Calculated properties

- BaZn2AlSn (space group I4mm): DFT (r2SCAN) V/N 24.1 Å³/atom
- orthorhombic Ga₄InAlRb₄ (space group Imm2): DFT-PBEsol V/N 30.7 Å³/atom